Simulation summary

| compound | space group | system | theory | remark | result |
|---|---|---|---|---|---|
| orthorhombic Mg3RhAg intermetallic | Cmcm, orthorhombic | neutral C_i center, periodic cell with 30 atoms | SCAN | - | electronic DOS in a window of about ±0.4 eV centered on the Fermi energy 0.377 states/eV per atom |
| rhombohedral indium tin antimonide (InSnSb2) | R-3m, rhombohedral | Ga_In center, 1-in-7 replacement | SOGGA | - | electronic DOS in a window of about ±0.4 eV centered on the Fermi energy 0.523 states/eV per atom |
| tetragonal ordered Ga2SiSe0.5S0.5 | I-4, tetragonal | - | HSE06 | - | formation energy per atom -0.31 eV atom⁻¹ |
| orthorhombic niobium gallium nitride (Nb3GaN) | Cmcm, orthorhombic | - | PET-OMat-S (machine-learned potential) | - | modulus of rigidity (Hill average) 79.43 GPa; Hill Young's modulus E_H 208.7 GPa; maximum zone-centre vibrational frequency of the computational cell 580.6 cm-1; ν_H 0.313; speed of sound (longitudinal, polycrystalline) 6.016 km/s; transverse sound velocity v_t of the polycrystalline aggregate 3.136 km/s |
| tetragonal perovskite KNbO3 | - | Ni_Nb center, dopant: Ni, 16.7% | HSE06 | - | calculated occupied-unoccupied gap 0.000 eV |
| tetragonal Pt2PdZn4 intermetallic | I4/mmm, tetragonal | Cd_Zn center, 1-in-16 replacement | optPBE-vdW | - | electronic DOS in a window of about ±0.4 eV centered on the Fermi energy 0.288 states/eV per atom |
| monoclinic Cs2PbSbH(010) slab | P2_1/m, monoclinic | film 11.6 angstroms in thickness | HISS | - | E_vac − E_VBM 2.80 eV |
| Pd6Ge2As | P-62m | (10-10) surface, 17.8 Å film | HSE06 | - | calculated energy band gap 0.00 eV |
| BaAu3Si | C2/m | neutral Ba-on-Au antisite (8-fold site), 30-atom cell, from the pure elements | MACE-MPA-0 (machine-learned potential) | - | ΔE_f 1.15 eV |
| monoclinic calcium zinc phosphide (CaZnP) | C2/m, monoclinic | - | PBEsol+D3(BJ) | - | hole eff. mass (directional harmonic avg.) 1.073 m₀ |
| tetragonal Nb2Au3 intermetallic | I4/mmm, tetragonal | (110) surface, film 6.1 angstroms in thickness | r2SCAN | - | E_vac − E_F 4.46 eV |
| orthorhombic titanium sulfide (Ti3S) | Cmcm, orthorhombic | - | r2SCAN | - | electronic DOS in a window of about ±0.2 eV centered on the Fermi energy 0.680 states/eV per atom |
| orthorhombic Nb6Mo5Co intermetallic | Immm, orthorhombic | (001) surface, film 13.5 angstroms in thickness | PET-OMat-S (machine-learned potential) | - | surface energy σ 2.61 J/m^2 |
| monoclinic FrRbK2BrCl3 | Pm, monoclinic | - | r2SCAN | - | mass density 3.205 g cm⁻³; average nearest-neighbor distance ⟨d_NN⟩ 3.235 Å; cell parameter a 8.166 Å; b lattice parameter 4.677 Å; lattice parameter c 8.244 Å; angle between the a and c axes of the conventional cell 109.5 degrees |
| monoclinic ruthenium indium oxide (RuInO4) | P2/c, monoclinic | (010) surface, film 11.4 angstroms in thickness | r2SCAN | not the ground state | electron affinity (EA) 5.32 eV |
| W3MoS5Te3 | Cm | neutral W-on-Te antisite (site 3 of 3), 24-atom cell | PBEsol | doubtful | calculated max. energy gap near E_F 0.312 eV |